{"compound": "Cu2Ga2STe3", "space_group": "C2", "system": "Hg incorporated on the Cu sublattice, 1 in every 8 substituted", "method": "PBEsol", "remark": "doubtful", "ΔE_sub [eV]": 0.99}
{"compound": "NaAl11N12", "space_group": "P1", "system": "close dopant pair", "method": "r2SCAN", "minimum distance between the two sodium atoms [angstrom]": 3.082}
{"compound": "V2Mo7", "space_group": "P-3m1", "method": "optB88-vdW", "N(E) within ~0.4 eV of E_F [states/eV per atom]": 0.611}
{"compound": "CsTlO2", "space_group": "R-3m", "method": "PBEsol", "G_VRH [GPa]": 25.94, "VRH-averaged elastic modulus E [GPa]": 70.13, "C11 [GPa]": 120.8, "C12 [GPa]": 79.29, "C13 [GPa]": 44.21}
{"compound": "MoCrC", "space_group": "P3m1", "method": "PBEsol", "K_0 [GPa]": 278}
{"compound": "MoSTe", "space_group": "Pmmn", "system": "sheet, 2 layers", "method": "sX-LDA", "valence band maximum below the vacuum level [eV]": 5.47}
{"compound": "Sr9YAg4Zn2", "space_group": "Cm", "system": "far configuration", "method": "optPBE-vdW", "N(E) within ~0.4 eV of E_F [states/eV per atom]": 0.894}
{"compound": "SrMgPdGe2", "space_group": "I-4m2", "system": "Ag incorporated on the Pd sublattice, 1 in every 5 substituted", "method": "WC", "N(E) within ~0.4 eV of E_F [states/eV per atom]": 0.317}
{"compound": "RhCo5Pt2", "space_group": "I4/mmm", "system": "neutral Co vacancy (next to 6 Co, 4 Pt and 2 Rh), 32-atom cell", "method": "PBEsol", "mean outward relaxation of the nearest neighbours around the defect [angstrom]": -0.006, "maximum atomic displacement in the host lattice [angstrom]": 0.043}
{"compound": "YNiSiN (100)", "space_group": "P4/nmm", "system": "9.0 Å thin film", "method": "HSE06", "remark": "doubtful: it includes the strain energy of another functional's geometry", "surface energy σ [J m-2]": 1.78}
{"compound": "Cs3MnI5", "space_group": "I4/mcm", "system": "Na incorporated on the Cs sublattice (10-fold site), 1 in every 12 substituted", "method": "HSE06", "theoretical widest DOS gap near the Fermi level E_F [eV]": 4.169, "theoretical ε(lowest unoccupied) − ε(highest occupied) [eV]": 4.169, "net spin magnetic moment per cell [μB]": 20, "maximum atom-resolved spin moment [μB]": 4.619}
{"compound": "MgSc5Ir4 (110)", "space_group": "P4/mmm", "system": "8.9 Å thin film", "method": "r2SCAN", "N(E) within ~0.2 eV of E_F [states/eV per atom]": 0.686}